DFT results

- Rb2SrZn2Se4 [C2/m, No. 12]: r²SCAN+rVV10 mean Bader charge (Rb) 0.80 e, mean Bader charge (Sr) 1.48 e, mean Bader charge (Zn) 0.76 e, mean Bader charge (Se) -1.15 e
- SrCaPdAl [R3m, No. 160]: r²SCAN+rVV10 mean Bader charge (Sr) 1.10 e, mean Bader charge (Ca) 0.93 e, mean Bader charge (Pd) -2.63 e, mean Bader charge (Al) 0.60 e